Computed values

With DFT (r2SCAN), we obtain for TaPt6Al in P4/mmm an a-axis length of 3.943 Å, a c-axis length of 7.832 Å, a theoretical density of 18.80 g/cm3 and a nearest-neighbor distance averaged over all atoms of 2.773 Å.
With hybrid DFT (HSE06), we obtain for ordered HfIn0.5Ga0.5 in P4/mmm, #123 (remark: doubtful) an average electron speed at the Fermi level of 6.039 10⁵ m/s.